First-principles data

FePt$_2$Ni$_6$ intermetallic (space group No. 12), (001) surface plane, 7.2 Å thin film
functional: DFT-HSE06
calculated energy band gap: 0.00 eV

ordered Sn$_{0.5}$Ge$_{0.5}$Se$_2$ (space group No. 112)
functional: r2SCAN+D3(BJ)
m$_e$*: 0.18 m_e